Simulation summary

Q: What does LDA on r2SCAN geometries give for 1/2[1$\bar{1}$0](111) slip in GaSb (F$\bar{4}$3m) (in the shuffle set, under 3% compressive strain along the plane's normal, counting the work against that constant stress) (remark: not checked against measurements)?
A: The unstable stacking energy, atoms relaxed only perpendicular to the fault plane is 909 mJ/m².